First-principles data

| crystal | space group | system | theory | remark | result |
|---|---|---|---|---|---|
| InAlN2 | P3m1 | - | PET-OMAD-S (machine-learned potential) | - | wavenumber of the lowest-lying optical phonon at the Brillouin zone centre (negative if imaginary) 136.8 cm⁻¹ |
| SbBN2 | C2/m | +2.4% biaxial strain in the (100) plane | rVV10 | - | theoretical lowest direct bandgap 0.846 eV |
| GaBP2 | P-3m1 | on the lattice of AlBP2 | DFT (LDA) | - | density of states within about 0.2 eV of the Fermi energy 0.298 states/eV per atom |
| Mn3InGaO6 | Cm | - | PBE+U | - | volume per atom 13.1 Å3/atom |
| Bi4Sn | I4/mmm | - | r²SCAN+D3(BJ) | - | density of states within about 0.2 eV of the Fermi energy 0.586 states/eV per atom |
| GeHf2N4 | P2_1/m | - | DFT (LDA) | - | average Hf-site bond length (4 nearest neighbors) 2.040 Å |
| Mn2PCl | R-3m | at 6 GPa | DFT-PBE | - | volumetric strain -8.886 % |
| Pb2ZnH6 | I4/mmm | - | PET-OMAD-S (machine-learned potential) | without LO-TO splitting | maximum zone-center phonon frequency (no LO-TO splitting) 1268 cm⁻¹ |